DFT results

| compound | space group | functional | result |
|---|---|---|---|
| FePd<sub>2</sub>Cu<sub>2</sub> intermetallic | C2/m, monoclinic | r2SCAN meta-GGA | ρλ product along the least favorable axis 12.9 ×10⁻¹⁶ Ω m²; spin polarization P of the electric current 61 % |
| Ir<sub>3</sub>Se<sub>4</sub>Te<sub>2</sub> | C2/m, monoclinic | r2SCAN meta-GGA | ρλ product along the least favorable axis 106 ×10⁻¹⁶ Ω m² |
| Gd<sub>3</sub>Ag<sub>2</sub>Al<sub>7</sub> intermetallic | R-3m, rhombohedral | r2SCAN meta-GGA | ρλ product along the least favorable axis 29.4 ×10⁻¹⁶ Ω m²; spin polarization P of the electric current -40 % |
| yttrium nickel aluminum boride YNi<sub>3</sub>AlB | P6/mmm, hexagonal | r2SCAN meta-GGA | ρλ product along the least favorable axis 12.2 ×10⁻¹⁶ Ω m² |
| V5Ru6As | Immm | r2SCAN meta-GGA | ρλ product along the least favorable axis 38.7 ×10⁻¹⁶ Ω m² |
| Ba<sub>2</sub>Pt<sub>3</sub>CuGa<sub>4</sub> intermetallic | P-4m2, tetragonal | r2SCAN meta-GGA | ρλ product along the least favorable axis 37.0 ×10⁻¹⁶ Ω m² |
| Ta<sub>6</sub>Cr<sub>7</sub> intermetallic | R-3m, rhombohedral | r2SCAN meta-GGA | ρλ product along the least favorable axis 22.3 ×10⁻¹⁶ Ω m² |
| rubidium vanadium fluoride RbV<sub>3</sub>F<sub>9</sub> | P6/mmm, hexagonal | r2SCAN+U | ρλ product along the least favorable axis 184 ×10⁻¹⁶ Ω m²; spin polarization P of the electric current 100 % |
| Ag6ZnAl3 | P21/m | r2SCAN meta-GGA | ρλ product along the least favorable axis 16.5 ×10⁻¹⁶ Ω m² |
| Ti<sub>2</sub>RhPtGa<sub>2</sub> intermetallic | P-6m2, hexagonal | r2SCAN meta-GGA | ρλ product along the least favorable axis 17.2 ×10⁻¹⁶ Ω m² |
| SrMg2In4 | I4/mmm | r2SCAN meta-GGA | ρλ product along the least favorable axis 14.9 ×10⁻¹⁶ Ω m² |
| FePt<sub>2</sub> intermetallic | Immm, orthorhombic | r2SCAN meta-GGA | ρλ product along the least favorable axis 13.5 ×10⁻¹⁶ Ω m²; spin polarization P of the electric current 31 % |
| scandium iridium germanide Sc<sub>2</sub>IrGe<sub>3</sub> | Cm, monoclinic | r2SCAN meta-GGA | ρλ product along the least favorable axis 25.4 ×10⁻¹⁶ Ω m² |
| La2NiPaS5 | Cmc21 | r2SCAN meta-GGA | ρλ product along the least favorable axis 607 ×10⁻¹⁶ Ω m² |
| barium calcium lanthanum telluride BaCa<sub>2</sub>LaTe<sub>4</sub> | P2/m, monoclinic | r2SCAN+rVV10 | ρλ product along the least favorable axis 41.5 ×10⁻¹⁶ Ω m² |
| CaCoZn<sub>3</sub> intermetallic | Cmcm, orthorhombic | r2SCAN meta-GGA | ρλ product along the least favorable axis 28.8 ×10⁻¹⁶ Ω m² |
| chromium tin selenide Cr<sub>3</sub>Sn<sub>2</sub>Se<sub>6</sub> | C2/m, monoclinic | r2SCAN meta-GGA | ρλ product along the least favorable axis 65.9 ×10⁻¹⁶ Ω m²; spin polarization P of the electric current 89 % |
| LaYIr<sub>2</sub>Al intermetallic | Imm2, orthorhombic | r2SCAN meta-GGA | ρλ product along the least favorable axis 46.6 ×10⁻¹⁶ Ω m² |
| Sr2Ir2GaSn3 | Cm | r2SCAN meta-GGA | ρλ product along the least favorable axis 26.7 ×10⁻¹⁶ Ω m² |
| YPdCu<sub>2</sub>Ga<sub>4</sub> intermetallic | R-3m, rhombohedral | r2SCAN meta-GGA | ρλ product along the least favorable axis 26.3 ×10⁻¹⁶ Ω m² |
| ScCu<sub>2</sub>Ga intermetallic | P6<sub>3</sub>/mmc, hexagonal | r2SCAN meta-GGA | ρλ product along the least favorable axis 16.5 ×10⁻¹⁶ Ω m² |
| Ba6Te5 | C2/m | r2SCAN+rVV10 | ρλ product along the least favorable axis 82.7 ×10⁻¹⁶ Ω m²; spin polarization P of the electric current 3 % |
| Mg5Pd2 | P63/mmc | r2SCAN meta-GGA | ρλ product along the least favorable axis 17.6 ×10⁻¹⁶ Ω m² |
| Sc6Pd2S | P21/c | r2SCAN meta-GGA | ρλ product along the least favorable axis 38.0 ×10⁻¹⁶ Ω m²; spin polarization P of the electric current -11 % |